Computed values

## Mo8O15N [P1]
r²SCAN results
V/N: 11 A^3/atom

## tetragonal FeNi2 [No. 123]
r²SCAN results
ρ: 8.78 g/cm3
E_compound − E_competing phases: 0 meV/atom
cohesive energy: 4.76 eV per atom
DOS(E_F): 0.51 per eV per atom
lab value: FeNi2 (awaruite, Pm-3m): density = 8.1 g/cm³ (natural mineral, specific gravity, minor Co, S and SiO2)

## CaLaAgSe3 [Pnma], (101) surface
r²SCAN results
valence band maximum below the vacuum level: 5.4 eV

## LaDyTi2O5S2 [C2/m]
r²SCAN results
low-frequency dielectric constant: 53

## rhombohedral C7N [No. 160]
r²SCAN results
formation energy from the elements: 0.1 eV per atom

## monoclinic Gd2W4O15 [No. 14]
HSE06 results
theoretical smallest direct band-gap energy E_g,dir: 5.51 eV

## triclinic CaLa2Th(BO3)4 [No. 2], temperature: 300
Boltzmann equation in r²SCAN results
average lattice thermal conductivity at 300 K from the Boltzmann transport equation with r2SCAN: 1.74 W/m-K
minimum principal component of κ_ph(300 K) from the BTE at the r²SCAN level: 1.56 W/m-K
anisotropy factor κ_lat(max)/κ_lat(min) at T = 300 K from the BTE with the r2SCAN meta-GGA: 1.20
r2SCAN average phonon linewidth-to-frequency ratio at 300 K: 3.6 %
ratio of coherence conductivity κ_c to total lattice thermal conductivity κ_L at 300 K (BTE with the r2SCAN functional): 28.56 %

## orthorhombic Zn5Ga12O2N14 [No. 44], temperature: 300, grain: 100
r²SCAN results
LTC in the direction of easiest heat flow at 300 K from the phonon Boltzmann equation at the r2SCAN level: 49.82 W/m-K
isotropic average of the lattice thermal conductivity tensor at 300 K without isotopic disorder (phonon Boltzmann equation, r2SCAN meta-GGA): 39.30 W/m-K
proportion of heat-carrying phonon scattering due to four-phonon interactions in an r2SCAN BTE calculation at 300 K: 4.3 %
phonon mean free path at which the normalized cumulative κ_L reaches 0.5 (BTE with r2SCAN, T = 300 K): 253.4 nm
κ_lat along the a axis at 300 K from the phonon Boltzmann equation in r2SCAN: 49.82 W/m-K
r2SCAN lattice thermal conductivity κ_L in the b direction at 300 K from the phonon Boltzmann equation: 8.22 W/m-K

## (210)-oriented monoclinic ZnGa2GeN4 surface [No. 7]
r²SCAN results
surface formation energy: 1.8 J/m²

## cubic BaSrCrWO6 [No. 216]
r²SCAN results
V/N: 12 A^3/atom

## orthorhombic MgAl2Te4 [No. 38]
r²SCAN+rVV10 results
modulus of elasticity in shear: 16 GPa
Young's modulus: 41 GPa

## Li2MgNiO4 [P2/c], (10-1) surface, no spin
r²SCAN results
surface formation energy: 1.2 J/m²

## cubic hafnium dodecaboride (HfB12) [No. 225]
Eliashberg theory (on r²SCAN's linear response, with PBEsol's spin-orbit correction) results
ξ_0 (clean limit, r2SCAN + any SOC correction): 121 nm
λ⟨ω²⟩ (r2SCAN, with any SOC correction): 1319 meV²
logarithmically averaged phonon energy ħω_log: 11.1 meV

## tetragonal Cs2PtTe8Se8 [No. 117]
r²SCAN+rVV10 results
bulk modulus B_0: 22 GPa

## orthorhombic MgAl2GeAs4 [No. 31]
r²SCAN results
net magnetization: 0.0 μB per atom

## rhombohedral Cs4ZnP2 [No. 166]
HSE06 results
formation energy from the elements: -0.4 eV per atom